First-principles data

r2SCAN meta-GGA predicts that Br6 K2 Li1 Sc1 (space group No. 124) (remark: doubtful) has an electron effective mass of 2.64 mₑ.
rev-vdW-DF2 predicts that ZrNb3Se8 (space group R-3m) (on the lattice of ZrTi3Se8) has a density of electronic states g(E) within roughly 0.4 eV on either side of the Fermi level of 0.552 states/eV per atom.
r2SCAN meta-GGA gives Ni1 Pd2 Sc1 (space group No. 123) (AFM stacking of FM (100) layers) a density of electronic states g(E) within roughly 0.4 eV on either side of the Fermi level of 0.842 states/eV per atom and a highest spin magnetic moment among all atomic sites of 0.207 Bohr magnetons.
HSE06 hybrid DFT predicts that Ga2 Pb1 (space group No. 139) has a V/N of 22.9 Å^3/atom.
r2SCAN meta-GGA gives Ge1 Ni3 Pt1 Si1 (space group No. 187) a reflectance R at λ = 589 nm of 47.47 %, a real refractive index (589 nm) of 2.738 and a real refractive index (193 nm) of 2.058.
r2SCAN+rVV10 gives Hf2 Ir1 Si2 (space group No. 12) a density of electronic states g(E) within roughly 0.2 eV on either side of the Fermi level of 0.422 states/eV per atom.
SOGGA predicts that O3 V1 Zn1 (space group No. 15) (AFM stacking of FM (001) layers) has a total magnetic moment per atom of 0.00 μB/atom.
r2SCAN meta-GGA predicts that Ge3 Si5 W4 (space group No. 8) has a lattice parameter along the a axis of 7.938 Å, a unit cell dimension b of 4.604 Å, a lattice parameter c of 9.217 Å, a D_calc of 10.78 g/cc, a mean nearest-neighbor separation of 2.605 Å and a conventional-cell β of 90.00 degrees.
DFT-LDA predicts that barium bismuth tantalate (space group No. 139) (remark: doubtful: it includes the strain energy of another functional's geometry) has an enthalpy of formation of -2.78 eV per atom.
optB88-vdW+U+SOC predicts that F6 Mn2 Pb1 (space group No. 162) (spin-paired calculation) (remark: doubtful: it includes the strain energy of another functional's geometry) has an E − EFM (FM-initialized reference) of 4232 meV per Mn atom.
HSE06 hybrid DFT gives MgB2GeN4 (space group I-42m) a V/N of 8.4 Å^3/atom.
HSE06 hybrid DFT predicts that Mg2 Pb2 S1 Se3 (space group No. 99) (1.5 GPa) has a computed minimum direct band gap of 1.515 eV.